When an O atom (bonded to 1 In, 1 Ga and 1 Zn; to 1 In, 1 Ga and 2 Zn without the defect; 3.10 Å from the defect) at an O vacancy holding one H (charge -1; as H on metal; the missing O was bonded to 1 In and 2 Zn; nearest metals Zn at 1.2 Å, In at 1.9 Å, Zn at 2.1 Å, Ga at 3.1 Å and Zn at 3.7 Å) in amorphous InGaZnO4 of low density (5.53 g/cm³) is calculated with r2SCAN meta-GGA (remark: such values missed their lab check; a learned potential made the glass; metals trap two of the electrons, and in HSE06 such forms are almost never as stable as charge +1; includes a lasting rearrangement of the glass), the quadrupole coupling C_Q of ¹⁷O is 4.00 MHz and the field-gradient asymmetry η is 0.78.